Computed values

cubic Fe1 In1 Ru1 V1 (F-43m) was studied in r2SCAN meta-GGA (remark: doubtful: a missing or small moment may come from starting with too little spin, or none), where its density of states within about 0.2 eV of the Fermi level equals 0.127 states/eV per atom, its shear modulus (Hill average) equals 94.36 GPa, its Young's modulus (Hill average) equals 247.5 GPa, its elastic constant C11 equals 344.5 GPa, its elastic constant C12 equals 156.1 GPa and its elastic constant C44 equals 94.48 GPa.
orthorhombic Ca2 Co3 Ni1 Si4 (C222) (lattice fixed to that of Yb2Co3NiSi4) was studied in HSE06 hybrid DFT, where its density of states within about 0.2 eV of the Fermi level equals 0.269 states/eV per atom.
Mo3Re5 (P4/mmm) (on the lattice of Mo3Cr5) was studied in LDA (VWN), where its density of states within about 0.2 eV of the Fermi level equals 0.790 states/eV per atom.
Within r2SCAN meta-GGA, Mg3InSn4 (Pmmm) is found to have a density of states within about 0.2 eV of the Fermi level of 0.410 states/eV per atom.
tetragonal Cr1 Pt6 V1 (P4/mmm) (under biaxial strain of +0.75% in the (001) plane) was studied in BEEF-vdW, where its density of states within about 0.2 eV of the Fermi level equals 1.043 states/eV per atom, its spin polarisation near the Fermi level equals 50.65 %, its largest spin moment on one atom equals 3.205 μB, its energy relative to the unstrained cell equals 1.390 meV/atom and its mean in-plane stress, positive in tension equals 2.026 GPa.
Within vdW-DF-cx, monoclinic Bi1 Ge1 S1 (C2/m) is found to have a density of states within about 0.2 eV of the Fermi level of 0.176 states/eV per atom.
Within rSCAN, Pd3Al (I4/mmm) is found to have a density of states within about 0.2 eV of the Fermi level of 0.422 states/eV per atom and a mean Fermi velocity of 5.865 10⁵ m/s.
Lu2O (P-3m1) was studied in r²SCAN+rVV10, where its density of states within about 0.2 eV of the Fermi level equals 0.920 states/eV per atom and its mean Fermi velocity equals 3.293 10⁵ m/s.